Formula  Space group  Method  Result
tetragonal SrCuIn$_6$  P4/mmm, tetragonal  DFT-r2SCAN  modulus of the copper nuclear quadrupole coupling e²Qq/h 2.22 MHz; frequency of the uppermost Cu NQR line 1.11 MHz
orthorhombic Sr$_3$Rh$_2$  Cmmm, orthorhombic  DFT-r2SCAN  bare Drude plasma energy 2.63 eV; lowest principal unscreened plasma frequency 2.37 eV; lowest-energy plasmon 6.50 eV; absorptance averaged over the solar spectrum in the opaque limit 51 %; VLT (10 nm film) 33 %; energy width ΔE of the hyperbolic window 0.00 eV
Ba2Zn2ClF7  P21/m  r2SCAN shifted to the HSE06 gap  long-wavelength refractive index 1.59; clamped-ion dielectric permittivity ε(∞) 2.54; real refractive index (589 nm) 1.61; Δn(λ → ∞) 0.035; birefringence (λ = 589 nm) 0.037; Abbe number (ν$_d$) 70
monoclinic NiMnI$_6$  C2/m, monoclinic  r2SCAN+U+rVV10  magnitude of the Ni spin magnetic moment with spin-orbit coupling 1.45 μ_B; magnitude of the Mn spin magnetic moment with spin-orbit coupling 4.27 μ_B; magnitude of the I spin magnetic moment with spin-orbit coupling 0.12 μ_B; spin contribution to the total magnetic moment with SOC 2.01 μB per formula unit